Simulation summary

According to r2SCAN, MgS5Sr2Zr [Cmc21, orthorhombic] has a n(Zr 4d) per atom summed over filled states of 2.5, a n(S 3p) per atom summed over filled states of 5.2 and a barycentre of the filled part of the S 3p band referenced to the valence band edge Ev of -1.82 eV. According to r2SCAN, V3Pd13 [Amm2] has a n(V 3d) per atom summed over filled states of 3.6, a DOS-weighted average of E − EF over occupied V 3d states of -2.03 eV, a n(Pd 4d) per atom summed over filled states of 9.3 and a DOS-weighted average of E − EF over occupied Pd 4d states of -2.95 eV. According to r2SCAN, Bi11O20P [P1, triclinic] has a n(O 2p) per atom summed over filled states of 5.0 and a barycentre of the filled part of the O 2p band referenced to the valence band edge Ev of -2.40 eV. At the r2SCAN level, Ca2LiPt4Si3 [P-4m2, tetragonal] shows a n(Pt 5d) per atom summed over filled states of 9.1, a DOS-weighted average of E − EF over occupied Pt 5d states of -4.07 eV, a n(Si 3p) per atom summed over filled states of 3.1 and a DOS-weighted average of E − EF over occupied Si 3p states of -3.96 eV. According to r2SCAN+U, FrHMnO10P3 [C2, monoclinic] has a n(Mn 3d) per atom summed over filled states of 4.8, a barycentre of the filled part of the Mn 3d band referenced to the valence band edge Ev of -3.53 eV, a n(H 1s) per atom summed over filled states of 0.4, a barycentre of the filled part of the H 1s band referenced to the valence band edge Ev of -8.01 eV, a n(P 3p) per atom summed over filled states of 1.1 and a barycentre of the filled part of the P 3p band referenced to the valence band edge Ev of -6.08 eV. According to r2SCAN+rVV10, C7H16AgB11N4 [P-1] has a n(N 2p) per atom summed over filled states of 3.5, a barycentre of the filled part of the N 2p band referenced to the valence band edge Ev of -3.41 eV, a n(H 1s) per atom summed over filled states of 0.8 and a barycentre of the filled part of the H 1s band referenced to the valence band edge Ev of -3.51 eV. At the r2SCAN level, Ir2Si2Sm3 [Cmcm, orthorhombic] shows a n(Sm 5d) per atom summed over filled states of 2.2, a DOS-weighted average of E − EF over occupied Sm 5d states of -2.31 eV, a n(Ir 5d) per atom summed over filled states of 8.0, a DOS-weighted average of E − EF over occupied Ir 5d states of -2.90 eV, a n(Si 3p) per atom summed over filled states of 2.9 and a DOS-weighted average of E − EF over occupied Si 3p states of -3.28 eV. At the r2SCAN level, stillwellite-type BBaO5P shows a n(Ba 5p) per atom summed over filled states of 5.9, a barycentre of the filled part of the Ba 5p band referenced to the valence band edge Ev of -10.22 eV, a n(B 2p) per atom summed over filled states of 1.1, a barycentre of the filled part of the B 2p band referenced to the valence band edge Ev of -6.36 eV, a n(P 3p) per atom summed over filled states of 1.1 and a barycentre of the filled part of the P 3p band referenced to the valence band edge Ev of -5.28 eV. At the r2SCAN+U level, starovaite (Cu5KO13V3) shows a n(O 2p) per atom summed over filled states of 4.9 and a barycentre of the filled part of the O 2p band referenced to the valence band edge Ev of -2.77 eV. According to r2SCAN, NiPt2Zn [Cmmm, orthorhombic] has a n(Ni 3d) per atom summed over filled states of 8.7, a DOS-weighted average of E − EF over occupied Ni 3d states of -1.82 eV, a n(Pt 5d) per atom summed over filled states of 9.2, a DOS-weighted average of E − EF over occupied Pt 5d states of -3.44 eV, a n(Zn 3d) per atom summed over filled states of 10 and a DOS-weighted average of E − EF over occupied Zn 3d states of -7.30 eV. At the r2SCAN level, Mg2Sn3Y [Cmmm, orthorhombic] shows a n(Y 4d) per atom summed over filled states of 2.5, a DOS-weighted average of E − EF over occupied Y 4d states of -2.41 eV, a n(Sn 5s) per atom summed over filled states of 1.6, a DOS-weighted average of E − EF over occupied Sn 5s states of -7.40 eV, a n(Sn 5p) per atom summed over filled states of 3.1 and a DOS-weighted average of E − EF over occupied Sn 5p states of -2.91 eV. According to r2SCAN+rVV10, Ba2NpScSe6 [P21/c, monoclinic] has a n(Ba 5p) per atom summed over filled states of 6.0, a barycentre of the filled part of the Ba 5p band referenced to the valence band edge Ev of -12.39 eV, a n(Sc 3d) per atom summed over filled states of 1.7, a n(Np 6d) per atom summed over filled states of 2.6, a n(Np 5f) per atom summed over filled states of 4.0 and a barycentre of the filled part of the Np 5f band referenced to the valence band edge Ev of -1.08 eV. At the r2SCAN level, AmLiO6Ti2 [Pmc21, orthorhombic] shows a n(Am 6d) per atom summed over filled states of 1.1, a barycentre of the filled part of the Am 6d band referenced to the valence band edge Ev of -4.72 eV, a n(Am 5f) per atom summed over filled states of 6.2, a barycentre of the filled part of the Am 5f band referenced to the valence band edge Ev of -0.60 eV, a n(Ti 3d) per atom summed over filled states of 2.0 and a barycentre of the filled part of the Ti 3d band referenced to the valence band edge Ev of -4.87 eV. According to r2SCAN+U, CrO24Sb3V6 [R3, rhombohedral] has a n(Sb 5p) per atom summed over filled states of 1.0, a barycentre of the filled part of the Sb 5p band referenced to the valence band edge Ev of -5.66 eV, a n(O 2p) per atom summed over filled states of 4.8 and a barycentre of the filled part of the O 2p band referenced to the valence band edge Ev of -2.88 eV. At the r2SCAN+rVV10 level, C13H11FO4 [P-1, triclinic] shows a n(F 2p) per atom summed over filled states of 5.3 and a barycentre of the filled part of the F 2p band referenced to the valence band edge Ev of -5.52 eV. According to r2SCAN+rVV10, Ac2Bi4LaTh [P2/m, monoclinic] has a n(La 5d) per atom summed over filled states of 2.0, a n(La 4f) per atom summed over filled states of 0.2, a DOS-weighted average of E − EF over occupied La 4f states of -1.73 eV, a n(Ac 6d) per atom summed over filled states of 2.0, a n(Ac 5f) per atom summed over filled states of 0.3 and a DOS-weighted average of E − EF over occupied Ac 5f states of -3.23 eV. According to r2SCAN, half-Heusler MnPdSb has a n(Mn 3d) per atom summed over filled states of 5.5, a DOS-weighted average of E − EF over occupied Mn 3d states of -3.27 eV, a n(Pd 4d) per atom summed over filled states of 9.4, a DOS-weighted average of E − EF over occupied Pd 4d states of -3.75 eV, a n(Sb 5s) per atom summed over filled states of 1.7 and a DOS-weighted average of E − EF over occupied Sb 5s states of -9.77 eV. According to r2SCAN, YSn3 [Amm2] has a n(Y 4d) per atom summed over filled states of 2.2, a DOS-weighted average of E − EF over occupied Y 4d states of -2.21 eV, a n(Sn 5s) per atom summed over filled states of 1.5, a DOS-weighted average of E − EF over occupied Sn 5s states of -7.03 eV, a n(Sn 5p) per atom summed over filled states of 2.5 and a DOS-weighted average of E − EF over occupied Sn 5p states of -2.77 eV. According to r2SCAN+rVV10, NpPtRbS3 [Cmcm, orthorhombic] has a n(Rb 4p) per atom summed over filled states of 6.0, a DOS-weighted average of E − EF over occupied Rb 4p states of -11.03 eV, a n(Pt 5d) per atom summed over filled states of 8.7, a DOS-weighted average of E − EF over occupied Pt 5d states of -3.27 eV, a n(Np 6d) per atom summed over filled states of 2.5 and a n(Np 5f) per atom summed over filled states of 4.0. According to r2SCAN+rVV10, Ba3S2 [R-3m] has a n(Ba 5p) per atom summed over filled states of 6.0, a DOS-weighted average of E − EF over occupied Ba 5p states of -14.63 eV, a n(S 3p) per atom summed over filled states of 5.5 and a DOS-weighted average of E − EF over occupied S 3p states of -3.81 eV. According to r2SCAN, CaIn2Pd4Y [P-6m2, hexagonal] has a n(In 5p) per atom summed over filled states of 2.2 and a DOS-weighted average of E − EF over occupied In 5p states of -2.77 eV. According to r2SCAN+rVV10, Br7Cs3Tl2 [I4/mmm, tetragonal] has a n(Cs 5p) per atom summed over filled states of 6.0, a DOS-weighted average of E − EF over occupied Cs 5p states of -8.21 eV, a n(Tl 6s) per atom summed over filled states of 1.5, a DOS-weighted average of E − EF over occupied Tl 6s states of -5.32 eV, a n(Tl 6p) per atom summed over filled states of 1.3 and a n(Br 4p) per atom summed over filled states of 5.5. At the r2SCAN level, Fe4Ni4PdS8 [F-43m, cubic] shows a n(Ni 3d) per atom summed over filled states of 8.8, a DOS-weighted average of E − EF over occupied Ni 3d states of -2.16 eV, a n(Fe 3d) per atom summed over filled states of 6.5, a DOS-weighted average of E − EF over occupied Fe 3d states of -3.56 eV, a n(Pd 4d) per atom summed over filled states of 9.0 and a DOS-weighted average of E − EF over occupied Pd 4d states of -2.97 eV. According to r2SCAN, GaPd12Sb3 [P4/mmm, tetragonal] has a n(Sb 5s) per atom summed over filled states of 1.6, a DOS-weighted average of E − EF over occupied Sb 5s states of -10.14 eV, a n(Sb 5p) per atom summed over filled states of 3.0 and a DOS-weighted average of E − EF over occupied Sb 5p states of -5.14 eV. According to r2SCAN+U, CoPa2SnO8 [Cmmm] has a n(Sn 5s) per atom summed over filled states of 0.7, a barycentre of the filled part of the Sn 5s band referenced to the valence band edge Ev of -6.60 eV, a n(Sn 5p) per atom summed over filled states of 0.8, a barycentre of the filled part of the Sn 5p band referenced to the valence band edge Ev of -4.03 eV, a n(O 2p) per atom summed over filled states of 4.7 and a barycentre of the filled part of the O 2p band referenced to the valence band edge Ev of -2.34 eV. According to r2SCAN, Ca5Ag2In [I4/mcm] has a n(Ag 4d) per atom summed over filled states of 9.9, a DOS-weighted average of E − EF over occupied Ag 4d states of -5.16 eV, a n(In 5s) per atom summed over filled states of 1.7, a DOS-weighted average of E − EF over occupied In 5s states of -5.28 eV, a n(In 5p) per atom summed over filled states of 3.7 and a DOS-weighted average of E − EF over occupied In 5p states of -1.19 eV. According to r2SCAN+rVV10, AgAuCs4P2 [C2/m, monoclinic] has a n(Cs 5p) per atom summed over filled states of 5.9, a barycentre of the filled part of the Cs 5p band referenced to the valence band edge Ev of -9.98 eV, a n(Ag 4d) per atom summed over filled states of 9.8, a barycentre of the filled part of the Ag 4d band referenced to the valence band edge Ev of -4.39 eV, a n(Au 5d) per atom summed over filled states of 9.7 and a barycentre of the filled part of the Au 5d band referenced to the valence band edge Ev of -4.01 eV. At the r2SCAN level, Ca3Zn3Te2O12 [Ia-3d] shows a n(O 2p) per atom summed over filled states of 5.2 and a barycentre of the filled part of the O 2p band referenced to the valence band edge Ev of -2.18 eV. At the r2SCAN+U level, CrCsF6Mg [P312, trigonal] shows a n(Cs 5p) per atom summed over filled states of 6.0, a barycentre of the filled part of the Cs 5p band referenced to the valence band edge Ev of -5.93 eV, a n(Cr 3d) per atom summed over filled states of 3.9, a barycentre of the filled part of the Cr 3d band referenced to the valence band edge Ev of -1.95 eV, a n(F 2p) per atom summed over filled states of 5.7 and a barycentre of the filled part of the F 2p band referenced to the valence band edge Ev of -3.50 eV. According to r2SCAN, GaO6ScZn3 [R3m, rhombohedral] has a n(Ga 4p) per atom summed over filled states of 0.7, a barycentre of the filled part of the Ga 4p band referenced to the valence band edge Ev of -4.64 eV, a n(O 2p) per atom summed over filled states of 5.2 and a barycentre of the filled part of the O 2p band referenced to the valence band edge Ev of -2.87 eV. According to r2SCAN, Co6GaMn5 [Cmmm, orthorhombic] has a n(Ga 4p) per atom summed over filled states of 2.8 and a DOS-weighted average of E − EF over occupied Ga 4p states of -3.68 eV. According to r2SCAN, GaPd2Zr [Pmmn, orthorhombic] has a n(Pd 4d) per atom summed over filled states of 9.2, a DOS-weighted average of E − EF over occupied Pd 4d states of -3.72 eV, a n(Zr 4d) per atom summed over filled states of 2.9, a DOS-weighted average of E − EF over occupied Zr 4d states of -2.85 eV, a n(Ga 4s) per atom summed over filled states of 1.2 and a DOS-weighted average of E − EF over occupied Ga 4s states of -6.99 eV.